First-principles data

ZrVBi$_{3}$Sb (space group No. 58) by PBE => atomic volume 25.4 Å3/atom